[MGGAC] WPt2Ni (I4/mmm): D(E) averaged from about 0.2 eV below to about 0.2 eV above E_F = 0.658 states/eV per atom, Fermi-surface average of v_F = 3.607 10⁵ m/s
[PBEsol] tetragonal Hf5MoRu4 (P4/mmm, No. 123): D(E) averaged from about 0.2 eV below to about 0.2 eV above E_F = 0.461 states/eV per atom
[r2SCAN] monoclinic Sr3In4Ge2(010) (C2/m, No. 12), slab thickness = 6.9 Å: D(E) averaged from about 0.2 eV below to about 0.2 eV above E_F = 0.434 states/eV per atom
[PBEsol] tetragonal Ti4VPd3(110) (P4/mmm, No. 123), slab thickness = 4.1 Å: D(E) averaged from about 0.2 eV below to about 0.2 eV above E_F = 1.354 states/eV per atom, spin polarization P close to the Fermi level = 4.88 %, maximum spin magnetic moment on a single atom = 0.686 μ_B
[PBEsol] monoclinic CrFeSb4(110) (P2/m, No. 10), slab thickness = 8.3 Å: D(E) averaged from about 0.2 eV below to about 0.2 eV above E_F = 0.751 states/eV per atom, spin polarization P close to the Fermi level = -16.05 %, maximum spin magnetic moment on a single atom = 2.951 μ_B
[PBEsol] Fe3Ni (R-3m), (0001) surface, 4.0 Å film: D(E) averaged from about 0.2 eV below to about 0.2 eV above E_F = 0.982 states/eV per atom, spin polarization P close to the Fermi level = -59.59 %, maximum spin magnetic moment on a single atom = 2.889 μ_B
[vdW-DF2] rhombohedral Ag2Cu5(10-11) (R-3m, No. 166), slab thickness = 11.5 Å: D(E) averaged from about 0.2 eV below to about 0.2 eV above E_F = 0.302 states/eV per atom
[PBEsol] orthorhombic Zr3S(010) (Cmcm, No. 63), slab thickness = 15.0 Å: D(E) averaged from about 0.2 eV below to about 0.2 eV above E_F = 1.020 states/eV per atom
[HISS] hexagonal Hf4GaGeC2(11-20) (P-6m2, No. 187), slab thickness = 8.2 Å: D(E) averaged from about 0.2 eV below to about 0.2 eV above E_F = 0.474 states/eV per atom
[r2SCAN] Ti4Ag3 (I4/mmm), (110) surface, 6.1 Å film: D(E) averaged from about 0.2 eV below to about 0.2 eV above E_F = 1.433 states/eV per atom
[HISS] monoclinic Ba3Zn4Ge2(110) (C2/m, No. 12), slab thickness = 12.4 Å: D(E) averaged from about 0.2 eV below to about 0.2 eV above E_F = 0.431 states/eV per atom
[rev-vdW-DF2] tetragonal CaPtAl (P4/nmm, No. 129): D(E) averaged from about 0.2 eV below to about 0.2 eV above E_F = 0.525 states/eV per atom
[HSE06] tetragonal Hf2Ni2Ga(101) (P4/mbm, No. 127), slab thickness = 11.8 Å: D(E) averaged from about 0.2 eV below to about 0.2 eV above E_F = 0.487 states/eV per atom
[HSE06] Ti2Pd2Sn (R-3m), (10-11) surface, 3.7 Å film: D(E) averaged from about 0.2 eV below to about 0.2 eV above E_F = 0.461 states/eV per atom, spin polarization P close to the Fermi level = -8.74 %, maximum spin magnetic moment on a single atom = 0.919 μ_B
[PBEsol] cubic AuBiAs(001) (P213, No. 198), slab thickness = 9.8 Å: D(E) averaged from about 0.2 eV below to about 0.2 eV above E_F = 0.330 states/eV per atom
[r2SCAN+SOC] tetragonal Ta2NbRu2Cu (P4mm, No. 99): D(E) averaged from about 0.2 eV below to about 0.2 eV above E_F = 0.631 states/eV per atom
[PBEsol] orthorhombic IrAgGe2(100) (Pmn21, No. 31), slab thickness = 3.7 Å: D(E) averaged from about 0.2 eV below to about 0.2 eV above E_F = 0.655 states/eV per atom
[PBEsol] monoclinic Rb2VSe5 (C2, No. 5) (remark: not the ground state): D(E) averaged from about 0.2 eV below to about 0.2 eV above E_F = 0.289 states/eV per atom, spin polarization P close to the Fermi level = 74.27 %, maximum spin magnetic moment on a single atom = 0.711 μ_B
[PBEsol] tetragonal Ta2Mo(001) (P4/nmm, No. 129), slab thickness = 9.8 Å: D(E) averaged from about 0.2 eV below to about 0.2 eV above E_F = 1.120 states/eV per atom
[r2SCAN] VSn2 (P6422), (0001) surface, 12.1 Å film (remark: doubtful): D(E) averaged from about 0.2 eV below to about 0.2 eV above E_F = 0.542 states/eV per atom, spin polarization P close to the Fermi level = -13.69 %, maximum spin magnetic moment on a single atom = 2.722 μ_B
[HSE06+D3(BJ)] monoclinic IrNiSe4 (C2/m, No. 12), isolated sheet, 3L: D(E) averaged from about 0.2 eV below to about 0.2 eV above E_F = 0.391 states/eV per atom
[LDA (VWN)] tetragonal Ca2Pd2Bi (P4/mbm, No. 127): D(E) averaged from about 0.2 eV below to about 0.2 eV above E_F = 0.422 states/eV per atom
[v2-sregTM] hexagonal TaRu3(0001) (P63/mmc, No. 194), slab thickness = 6.5 Å: D(E) averaged from about 0.2 eV below to about 0.2 eV above E_F = 1.161 states/eV per atom
[WC] hexagonal Pt5Al(10-10) (P-62m, No. 189), slab thickness = 8.3 Å: D(E) averaged from about 0.2 eV below to about 0.2 eV above E_F = 1.192 states/eV per atom
[TM] orthorhombic HfTiNi2Si2(100) (Pmn21, No. 31), slab thickness = 7.4 Å: D(E) averaged from about 0.2 eV below to about 0.2 eV above E_F = 0.903 states/eV per atom
[HSE06] rhombohedral Pt4Ag(0001) (R-3m, No. 166), slab thickness = 11.6 Å: D(E) averaged from about 0.2 eV below to about 0.2 eV above E_F = 0.986 states/eV per atom
[r2SCAN] tetragonal Ru4CoAl5(110) (P4/mmm, No. 123), slab thickness = 4.2 Å: D(E) averaged from about 0.2 eV below to about 0.2 eV above E_F = 0.704 states/eV per atom, spin polarization P close to the Fermi level = -19.12 %, maximum spin magnetic moment on a single atom = 1.805 μ_B
[r2SCAN] orthorhombic AuBi(001) (Fddd, No. 70), slab thickness = 11.6 Å: D(E) averaged from about 0.2 eV below to about 0.2 eV above E_F = 0.460 states/eV per atom
[r2SCAN] hexagonal Ca2Pd6Sb3(10-10) (P-62m, No. 189), slab thickness = 6.6 Å: D(E) averaged from about 0.2 eV below to about 0.2 eV above E_F = 0.674 states/eV per atom
[PBEsol+SOC] tetragonal CrIr2Zn(110) (P4/mmm, No. 123), slab thickness = 5.8 Å (remark: doubtful): D(E) averaged from about 0.2 eV below to about 0.2 eV above E_F = 1.024 states/eV per atom, maximum spin magnetic moment on a single atom = 1.732 μ_B, largest single-atom μ_orb (magnitude) = 0.107 μ_B
[PBEsol] KYbS2, film, in (11-20) orientation,, film thickness ~8 Å (remark: 4f levels left out): D(E) averaged from about 0.2 eV below to about 0.2 eV above E_F = 3.161 states/eV per atom
[HSE06] rhombohedral CaLa2Ir (R-3m, No. 166): D(E) averaged from about 0.2 eV below to about 0.2 eV above E_F = 0.834 states/eV per atom, Fermi-surface average of v_F = 3.881 10⁵ m/s